DFT-HSE06 run on Mg3HgZn4Se8 [P3m1], -3% biaxial strain in the (0001) plane finished: volume = 24.1 Å³ per atom
HISS run on Mn6Te5S [R3], +1.6% uniaxial strain along [11-20] finished: volume = 24.3 Å³ per atom
DFT-PBEsol run on ordered Cs0.5Rb0.5NaCdO2 [C2], -2.4% biaxial strain in the (001) plane finished: volume = 18.0 Å³ per atom
DFT-PBEsol run on Sb4GaN4As [I-4m2] finished: volume = 17.8 Å³ per atom
r²SCAN+SOC run on LuNiGa5 [P4/mmm], +4.5% biaxial strain in the (001) plane finished: volume = 17.6 Å³ per atom
DFT-r2SCAN run on Ni3S [C2/m] finished: volume = 11.7 Å³ per atom
DFT-r2SCAN run on ZrRh2Cu [I4/mmm] finished: volume = 15.1 Å³ per atom
PET-OMat-S (machine-learned potential) run on Ta10Si6C [P-31m] finished: volume = 15.3 Å³ per atom